Calculations on the (10-11) hexagonal K3Mo2Br9 surface (space group P6_3/m) (outermost layer Br, subsurface K, from the bulk band edges) with HSE06 yield an ionization potential (IP) of 6.2 eV.

Calculations on the (101) scheelite-type thorium orthogermanate surface (outermost layer O, subsurface Ge, from the bulk band edges) with r2SCAN yield an ionization potential (IP) of 7.7 eV.

With HSE06, we obtain for the (110) tetragonal SnGe2Si surface (space group I-42d) (outermost layer Ge, subsurface SnSi, from the bulk band edges) an ionization potential (IP) of 4.8 eV.

Calculations on the (10-1) monoclinic LaNb3O9 surface (space group P2_1/m) (outermost layer La, subsurface 2 O, from the bulk band edges) with r2SCAN yield an ionization potential (IP) of 6.1 eV.

With r2SCAN+rVV10, we obtain for the (001) orthorhombic SnGeTe2 surface (space group Pnma) (outermost layer Sn, subsurface Te, from the bulk band edges) an ionization potential (IP) of 4.5 eV.

Calculations on the (010) perrierite-type Sr4Ti5Si4O22 surface (space group C2/m) (outermost layer a half layer of Ti2O12, subsurface Sr4Ti3Si4O10, from the bulk band edges) with r2SCAN yield an ionization potential (IP) of 7.3 eV.

Calculations on the (100) layered perovskite BaLa2In2O7 surface (outermost layer a half layer of O, subsurface 2 O, from the bulk band edges) with r2SCAN yield an ionization potential (IP) of 6.0 eV.

Calculations on the (01-15) rhombohedral Ca4GeSi surface (space group R-3m) (outermost layer Ca, subsurface Ge, from the bulk band edges) with HSE06 yield an ionization potential (IP) of 3.7 eV.

Calculations on the (10-12) surface of MnSnVF6 (space group P-31c) (ending in 2 F over 2 F and MnV, from the bulk band edges) with HSE06 yield an ionization potential (IP) of 4.9 eV.

With HSE06, we obtain for the (10-11) 4H-germanium surface (space group P6_3/mmc) (outermost layer Ge, subsurface Ge and Ge, from the bulk band edges) an ionization potential (IP) of 4.6 eV. When Ge (Fd-3m) is measured, the ionisation energy is 4.9 eV (photoemission threshold).

With r2SCAN+rVV10, we obtain for the (11-20) rhombohedral Ga7Te10 surface (space group R32) (outermost layer 2 Te, subsurface 2 Ga and Te, from the bulk band edges) an ionization potential (IP) of 5.4 eV.

With r2SCAN+rVV10, we obtain for the (100) surface of CaBiCuSe3 (space group P21/m) (ending in Cu over Se, from the bulk band edges) an ionization potential (IP) of 4.5 eV.

With HSE06, we obtain for the (20-1) monoclinic La4N2Se2S surface (space group C2/m) (outermost layer a half layer of S, subsurface La, from the bulk band edges) an ionization potential (IP) of 5.1 eV.

Calculations on the (001) orthorhombic RbGd2CuSe4 surface (space group Cmcm) (outermost layer Se, subsurface Gd, from the bulk band edges) with HSE06 yield an ionization potential (IP) of 5.5 eV.

With HSE06, we obtain for the (101) surface of GaCrTeO6 (space group P42nm) (ending in O over Cr, from the bulk band edges) an ionization potential (IP) of 7.3 eV.

Calculations on the (10-11) C40 chromium disilicide surface (space group P6_222) (outermost layer a half layer of Si, subsurface Si, from the bulk band edges) with r2SCAN yield an ionization potential (IP) of 4.6 eV.